Simulation summary

formula & theory & relative total energy (P31c phase taken as zero) [meV per atom] \\
\hline
willemite-II silicon nitride & DFT-PBE & 99.27 \\